Simulation summary

ferroelectric o-phase (Pca21) Hf$_{0.5}$Zr$_{0.5}$O$_{2}$ (111) layer between two grounded Ru (0001) contacts, 6 cation planes thick, ordered alloy, hcp Ru strained to fit the film, abrupt single-domain model, polarization counted from cubic fluorite, with 1 O added for each outermost cation at its top interface, polarized away from the top interface, at the interface that the polarization points away from / r2SCAN+rVV10 (remark: not checked against measurements; the film reconstructed here) / areal density of contacts from the film's O to the electrode's Ru: 33.1 per nm² / shortest length of contacts from the film's O to the electrode's Ru: 2.00 Å / mean length of contacts from the film's O to the electrode's Ru: 2.04 Å / areal density of contacts from the film's Hf to the electrode's Ru: 4.4 per nm² / shortest length of contacts from the film's Hf to the electrode's Ru: 3.60 Å / mean length of contacts from the film's Hf to the electrode's Ru: 3.72 Å
a shorted capacitor of tetragonal (P4mm) BaTiO3 (001) between RuO2-ended SrRuO3(001) electrodes, 25 cation planes thick, ending in BaO, cubic perovskite SrRuO3 strained to fit the film, abrupt single-domain model, at the interface that the polarization points away from / r2SCAN+rVV10 (remark: not checked against measurements) / areal density of contacts from the film's O to the electrode's Ru: 6.4 per nm² / shortest length of contacts from the film's O to the electrode's Ru: 1.96 Å / mean length of contacts from the film's O to the electrode's Ru: 1.96 Å / areal density of contacts from the film's Ba to the electrode's O: 25.4 per nm² / shortest length of contacts from the film's Ba to the electrode's O: 2.89 Å / mean length of contacts from the film's Ba to the electrode's O: 2.89 Å